Computed values

With DFT-PBEsol, we obtain for Cd2GeSiSb4 (space group I-4) a formation energy from the elements of 0.1 eV atom⁻¹.